{"compound": "MoSi2", "system": "step along [001] on the (110) surface, C11b structure, unreconstructed, one layer high, from the vicinal (530) surface with terraces 9.0 Å wide, for the Mo atom with 6 neighbours within 3.13 Å", "method": "DFT (PBEsol)", "outward displacement from the bulk site (normal to the vicinal surface) [Å]": -0.14, "mean change in its bond lengths from the bulk [%]": -3.4, "centre of its occupied d states (relative to the Fermi level) [eV]": -2.16}
{"compound": "RuAl", "space_group": "Pm-3m", "system": "step running parallel to [010] on Al-terminated (100) terraces, unreconstructed, one layer high, from the vicinal (501) surface with terraces 14.9 Å wide, second lowest-energy edge termination in PBEsol at midway chemical potentials, whose least coordinated atom is Al with 8 neighbours, with 0.5 fewer Al atoms per period than the crystal and its terraces would have, mean over the Al atoms with 9 neighbours within 3.09 Å", "method": "DFT (PBEsol)", "outward displacement from the bulk site (normal to the vicinal surface) [Å]": -0.18, "mean change in its bond lengths from the bulk [%]": -2.6}
{"compound": "Ru", "space_group": "P63/mmc", "system": "surface step with line direction [0001] on the (10-10) plane, unreconstructed, terrace ending in a close pair of planes, one layer high, from the vicinal (3-1-20) surface with terraces 6.7 Å wide, second lowest-energy edge termination in PBEsol, whose least coordinated atom is Ru with 5 neighbours, for the Ru atom with 5 neighbours within 3.15 Å", "method": "DFT (PBEsol)", "outward displacement from the bulk site (normal to the vicinal surface) [Å]": -0.29, "mean change in its bond lengths from the bulk [%]": -4.1, "centre of its occupied d states (relative to the Fermi level) [eV]": -2.45}